Computed values

the gas-phase protolysis WCl6 + (CH3)3CNH2 → W((CH3)3CNH)Cl5 + HCl; PBE0-D3(BJ)//ωB97X-D3(BJ) (remark: the same calculation in ωB97M-V missed its lab check on activation energies); singlet TS enthalpy relative to isolated reactants (T = 298 K) 78.5 kJ mol⁻¹